Computed values

HSE06 hybrid DFT gives substitutional N at the O site in a-InGaZnO with In:Ga:Zn = 2:2:1 (average over 3 sites with 1 In and 2 Ga in the first shell of the replaced oxygen) (remark: a learned potential made the glass; not checked against measurements, and a related check on crystals missed; a single hole may be bound too weakly) an effective Hubbard correlation energy U of the defect of 0.29 eV.
TASK predicts that O interstitial near the amorphous HfO2/amorphous In3GaZn2O8 interface (4.3 Å deep in a-In3GaZn2O8 from interface 2, coordination 2 In + 2 Zn (q = +2), 3 In + 1 Zn (q = -2)) (remark: one site in one model; the defect moves or rebonds away from this site; its depth differs with its charge; the same calculation in HSE06 missed its lab check) has an effective correlation energy U_eff at charge state +1 of 0.32 eV.
TASK predicts that an N vacancy near the interface of Si3N4 on GaN(1-100) (5.2 Å into the amorphous Si3N4 from interface 2, at a site bonded to 3 Si) (remark: one site in one model; the same calculation in HSE06 missed its lab check) has an effective correlation energy U_eff at charge state 0 of 0.32 eV.
DD-PBE0 gives amorphous Ga-Zn-O (Ga:Zn = 2:1) containing one interstitial O2 molecule (void-adjacent site whose q = 0 configuration is triplet O2 with neither O metal-bound) (remark: a learned potential made the glass; not checked against measurements, and a related check on crystals missed; one site in one model) an effective Hubbard correlation energy U of the defect of -0.70 eV.
HISS gives In on Hf's site near the interface of amorphous HfO2 on amorphous InGaZn4O7 (2.0 Å into the amorphous HfO2 from interface 2, at a site bonded to 8 O) (remark: one site in one model; includes a wider rearrangement of the stack; involves a charge at which the stack's own anions bond to each other; not converged with the cell's size; the same calculation in HSE06 missed its lab check) an effective correlation energy U_eff at charge state 0 of 0.61 eV.
r2SCAN meta-GGA gives an Al vacancy near the interface of SiO2 on the polar faces of Al0.25Ga0.75N (3.1 Å into the Al0.25Ga0.75N from interface 1, the metal face, (0001), of Al0.25Ga0.75N against SiO2, at a site bonded to 4 N) (remark: one site in one model; the defect moves or rebonds away from this site; a broken-symmetry spin state; the same calculation in HSE06 missed its lab check) an effective correlation energy U_eff at charge state +1 of 0.31 eV.
HISS predicts that an Al vacancy near the interface of Si3N4 on polar Al0.25Ga0.75N surfaces (1.4 Å inside Al0.25Ga0.75N from its N-polar (000-1) interface with Si3N4 (interface 2), bonded to 4 N) (remark: one site in one model; includes a wider rearrangement of the stack; not converged with the cell's size; the same calculation in HSE06 missed its lab check) has an effective correlation energy U_eff at charge state -2 of 0.01 eV.
HISS gives interstitially incorporated C close to where the Al2O3 film meets the 4H-SiC(0001) substrate (d = 0.5 Å into a-Al2O3, interface 2 (4H-SiC C face, (000-1)), 1C+3Si bonded at charge +2, 2Al+1C+1Si bonded at charge -4) (remark: one site in one model; includes a wider rearrangement of the stack; its depth differs with its charge; the same calculation in HSE06 missed its lab check) an effective correlation energy U_eff at charge state +1 of -0.46 eV.
HSE06 hybrid DFT gives O interstitial near the amorphous HfO2/amorphous In2O3 interface (1.0 Å deep in a-In2O3 from interface 1, coordination 1 Hf + 2 In (q = +2), 2 Hf + 2 In (q = -2)) (remark: one site in one model; the defect moves or rebonds away from this site; not converged with the cell's size; this method missed its lab check) an effective correlation energy U_eff at charge state +1 of -1.06 eV.
r2SCAN meta-GGA predicts that a Si vacancy near the interface between SiO2 and relaxed Si0.75Ge0.25(001) (Si0.75Ge0.25 side of interface 1, d = 7.9 Å, NN = 1 Ge + 3 Si) (remark: one site in one model; the defect moves or rebonds away from this site; the same calculation in HSE06 missed its lab check) has an effective correlation energy U_eff at charge state 0 of 0.38 eV and an effective correlation energy U_eff at charge state -1 of 0.28 eV.
r2SCAN meta-GGA gives N on Si's site near the interface of pseudomorphic Si0.75Ge0.25 on Si(001) (Si0.75Ge0.25 side of interface 1, d = 7.9 Å, NN = 1 Ge + 3 Si) (remark: one site in one model; the same calculation in HSE06 missed its lab check) an effective correlation energy U_eff at charge state 0 of 0.46 eV.
HSE06 hybrid DFT predicts that interstitial C near the interface of amorphous Al2O3 on amorphous InGaZn4O7 (1.8 Å into the amorphous InGaZn4O7 from interface 1, bonded to 3 O at charge +4, bonded to 1 O + 2 Zn at charge 0) (remark: one site in one model; a lower electronic state wasn't relaxed; not converged with the cell's size; its depth differs with its charge; this method missed its lab check) has an effective correlation energy U_eff at charge state +1 of -1.20 eV.